- La2Pd2Pb in P4/mbm, r2SCAN structure: HSE06 + Boltzmann transport with a constant mean free path (remark: not checked against measurements) transverse orbital magnetoresistance Δρ/ρ (averaged over three axes, with field times mean free path at 100 T nm) 1.8 %, transverse orbital magnetoresistance Δρ/ρ (averaged over three axes, with field times mean free path at 1000 T nm) 47 %, longitudinal orbital magnetoresistance Δρ/ρ (averaged over three axes, with field times mean free path at 100 T nm) 0.77 %, longitudinal orbital magnetoresistance Δρ/ρ (averaged over three axes, with field times mean free path at 1000 T nm) 9.0 %
- gaseous IrF3(NH2)⁻, triplet, anion of: amidotrifluoroiridium: ωB97X-D3(BJ) Hirshfeld charge on the Ir atom 0.24 e, least positive Hirshfeld charge on one F atom -0.39 e, most positive Hirshfeld charge on one F atom -0.34 e, Hirshfeld charge on the amido ligand -0.16 e, Hirshfeld spin population on the Ir atom 1.51, lowest Hirshfeld spin population on one F atom 0.07
- InGaZnO₄ in a low-density amorphous state at 5.24 g/cm³, O atom (bonded to 2 In and 2 Zn; 3.40 Å from the defect) at an O vacancy holding one H (charge +1; as H on metal; the missing O was bonded to 1 Ga and 2 Zn; nearest metals Ga at 1.9 Å, Zn at 2.1 Å, Zn at 2.2 Å, Zn at 3.0 Å and Ga at 3.0 Å): r2SCAN (remark: not checked against measurements; a learned potential made the glass; includes a lasting rearrangement of the glass; without the cell's charged background, about 0.2 eV higher per unit of positive charge; with the core hole its sign may differ) initial-state O 1s binding-energy shift (relative to its element's mean in the defect-free film) -0.26 eV, initial-state O 1s binding-energy shift (relative to the same atom without the defect) 0.19 eV
- gas-phase reaction Hf(MeCp)(OtBu)3 → Hf(MeCp)(OH)(OtBu)2 + Me2C=CH2: transition-state theory on ωB97M(2)//PBE0-D3(BJ) (remark: not checked against measurements) log10 of the high-pressure rate constant in s⁻¹ (200 °C) -14.8, log10 of the high-pressure rate constant in s⁻¹ (300 °C) -9.9, log10 of the high-pressure rate constant in s⁻¹ (400 °C) -6.4